At the r2SCAN+rVV10 level, a slab model of the antipolar orthorhombic Pbca HfO2 (010) surface (free-standing, 5 cation layers) (indexed on a 10.0 × 5.2 × 5.0 Å cell, bare) (remark: not checked against measurements; the k-mesh can miss a band edge) shows a χ (bulk CBM, two-surface average) of 4.37 eV.
According to r2SCAN+rVV10, a free-standing (101) film of 5 cation layers cut from tetragonal (P42/nmc) Hf0.5Zr0.5O2 (indexed on a 3.6 × 3.6 × 5.2 Å cell, Hf and Zr in alternate planes, with 4 H2O taken up on each face per 45 Å² cell) (remark: not checked against measurements; it may have no barrier to the lower form; sensitive to the arrangement of H; only metastable; the k-mesh can miss a band edge) has a χ (from bulk CBM, face with higher E_vac) of 0.97 eV and an EA (bulk band edge, lower-vacuum-level surface) of 0.95 eV.
At the one-shot HSE06 on r2SCAN+rVV10 orbitals and geometries level, a free-standing (101) film of 6 cation layers cut from rutile (P42/mnm) TiO2 (2×1 cell, with 5 H2O taken up on each face per 50 Å² cell) (remark: not checked against measurements; some molecules are loosely bound and turn easily; sensitive to the arrangement of H; one-shot gaps come out too wide in this compound; the k-mesh can miss a band edge) shows an EA (higher-vacuum-level surface) of 2.92 eV, an E_EA on the low-vacuum-level side of the slab of 2.66 eV and a calculated electronic band gap (counting any surface states) of 3.98 eV.
At the one-shot HSE06 on r2SCAN+rVV10 orbitals and geometries level, a free-standing (011) film of 8 cation layers cut from monoclinic (P21/c) ZrO2 (with 1 HF taken up on each face per 38 Å² cell) (remark: not checked against measurements; sensitive to the arrangement of H; the k-mesh can miss a band edge) shows a χ (bulk CBM, two-surface average) of 3.00 eV.
At the r2SCAN+rVV10 level, a freestanding (10-10)-oriented film of wurtzite GaN (P63mc, 7 cation layers thick) (bare) (remark: not checked against measurements; the k-mesh can miss a band edge) shows a χ (bulk CBM, two-surface average) of 3.76 eV.
At the r2SCAN+rVV10 level, a freestanding (11-20)-oriented film of wurtzite AlN (P63mc, 16 cation layers thick) (bare) (remark: not checked against measurements; the k-mesh can miss a band edge) shows a χ (bulk CBM, two-surface average) of 1.31 eV.